thortveitite (scandium pyrosilicate) (space group C2/m, monoclinic), Er on the Sc site (ErSc), 1 out of 8 by MACE-MPA-0+D3(BJ) (machine-learned potential) => substitutional energy -0.5 eV
NbVO5 (space group Pnma), Ir substituting for Nb, 1 in 4 by DFT-PBEsol => substitutional energy 7.7 eV
SrTiF₅ (space group C2/c, monoclinic), Zr on the Ti site (ZrTi), 1 out of 4 by vdW-DF-cx (remark: doubtful: it includes the strain energy of another functional's geometry) => substitutional energy -0.2 eV
PdCu₄In (space group F4̄3m, cubic), Sn on the In site (SnIn), 1 out of 4 by DFT-HSE06 => substitutional energy 0.3 eV
Cd₅HgS₃Se₃ (space group Cm, monoclinic), In on the Cd site (InCd) (site 1 of 5), 1 out of 15 by DFT-PBEsol => substitutional energy 0.6 eV
Bi₃InSe₆ (space group Cm, monoclinic), Si on the Bi site (SiBi) (site 1 of 3), 1 out of 9 by PET-OMat-S+D3(BJ) (machine-learned potential) => substitutional energy 0.8 eV
AuBiOSe (space group P2₁, monoclinic), Te on the Se site (TeSe) (site 1 of 2), 1 out of 8 by DFT-HSE06 (remark: doubtful: it includes the strain energy of another functional's geometry) => substitutional energy 0.3 eV
LaNi4Si (space group Cmmm), Hf substituting for La, 1 in 6 by DFT-PBEsol => substitutional energy -0.1 eV
Y2AuCuSi2 (space group P-6m2), Pt substituting for Cu, 1 in 4 by SOGGA => substitutional energy -1.5 eV
CaCuF5 (space group C2/c), Y substituting for Ca, 1 in 4 by DFT-PBEsol (remark: not the ground state; doubtful: two programs disagree under PBEsol) => substitutional energy -4.0 eV
In₅Al₂N₃As₄ (space group R3m, rhombohedral), Sn on the In site (SnIn) (site 5 of 5), 1 out of 15 by SG4 (remark: doubtful: it includes the strain energy of another functional's geometry) => substitutional energy 0.1 eV
CaTi2O4 (space group Cmcm), Ag substituting for Ca, 1 in 6 by DFT-r2SCAN => substitutional energy 4.4 eV